Computed values

RPBE run on oxygen segregated at the W(001)∥TiN(001) coincidence interface, solute coverage 1 atom per 0.80 nm², 8:9 coincidence cell, 45° rotation, TiN strained -0.2% and -0.2% (remark: the same calculation in r2SCAN missed its lab check; an idealized interface, with no sites tried inside the TiN) finished: solute-induced change in the work of separation per solute atom in the Rice-Wang model, solute on the W side after fracture (negative = embrittling) = -1.68 eV
harmonic transition-state theory on optB88-vdW//rev-vdW-DF2 run on the reaction SiC* → C* + Si* on Ni-terminated δ-Ni2Si(100) (axes b < a < c) (remark: the same calculation in rev-vdW-DF2 missed its lab check on barriers; the surface itself rearranges) finished: log10 kf(200 °C) in s⁻¹ = 8.7, log10 kf(300 °C) in s⁻¹ = 9.4, log10 kf(400 °C) in s⁻¹ = 9.9, log₁₀(k_−1/s⁻¹), reverse step, per site with θ = 1 for each reacting adsorbate, T = 300 °C = 9.5
transition-state theory on r2SCAN+rVV10 run on H-covered Si(001)-2×1, with its top three layers of Ge, reaction H* + H* → H2(g) (recombinative desorption; both atoms leave one Ge atom) with both atoms from the first of two neighbouring top atoms that aren't dimerised (GeH-H and GeH-H), 2.36 nm² cell (remark: this method missed its lab check on barriers) finished: log10 of k in 1/s for the activated step at a temperature of 400 °C = 1.8, log10 of k in 1/s for the activated step at a temperature of 600 °C = 4.5, log10 of k in 1/s for the activated step at a temperature of 800 °C = 6.3, log10 of k in 1/s for the activated step at a temperature of 1000 °C = 7.5
HSE06 hybrid DFT run on c-Si, Pd on a lattice site (PdSi), ground-state structure at each charge state q finished: minimum eigenvalue of the elastic dipole tensor P(q = +1), electron chemical potential at the VBM (positive for a defect that expands the host) = -4.3 eV, intermediate principal value of the force dipole tensor (elastic dipole, positive for dilation of the crystal) in the +1 charge state, EF at the valence band top = -3.2 eV, P_max(q = +1, EF = E_VBM), largest eigenvalue of the elastic dipole tensor (positive = expansion) = 5.3 eV
PBEsol (partly with r2SCAN force constants) + T-matrix and Boltzmann transport run on 4H-SiC (P63mc), Nb on C's site, 4H polytype, quasi-cubic (k) C site, charge +1, Nb relaxed off the site, no free-carrier scattering, 1e20 defects/cm³, averaged over directions (remark: the same calculation in r2SCAN missed its lab check on dopants that give free carriers; from a small supercell, whose images affect the defect strongly) finished: κ_lat at 300 K with the defects modeled as pure mass disorder = 167 W m-1 K-1
ωB97M-V//r2SCAN+rVV10 run on SiOCH, modeled as methylated amorphous SiO2 with 2.8 Si-CH3 and 1.4 OH per nm², reaction OH* + HCOOH → O2CH* + H2O, slab cell with a surface area of 1.45 nm² (remark: r2SCAN+rVV10 missed its lab check on barriers; one patch of a glass that a learned potential made; the saddle covers only part of the step; the slab may have a lower form) finished: surface reaction barrier starting from the adsorbed state = 1.04 eV, ΔETS (vs. separated reactants) = 0.28 eV
r2SCAN+rVV10 run on SiH4 adsorbed on hydroxylated rutile SnO2(110), with 4.7 terminal OH and 4.7 bridging OH per nm², coverage 0.78 per nm², intact finished: adsorption-induced deformation energy of the surface = 0.00 eV, molecular deformation energy on adsorption = 0.00 eV, interaction energy between the deformed adsorbate and the deformed surface = -0.25 eV, nonlocal dispersion contribution to the adsorption energy = -0.16 eV, zero-point vibrational energy difference upon adsorption = 0.04 eV, highest harmonic ν̃ of the adsorbate = 2244 cm⁻¹
DFT (PBEsol) run on AlNi (No. 221), interstitial S atom (S_i) (remark: not checked against measurements; may not be converged with the cell's size) finished: E_f − E_f,min for S sites, Ni-rich limit bounded by zero native defect formation energy = 2.69 eV, E_f − E_f,min for S sites, Al-rich limit bounded by zero native defect formation energy = 2.56 eV, formation energy relative to the most stable S site, at the midpoint of the chemical potential range = 2.19 eV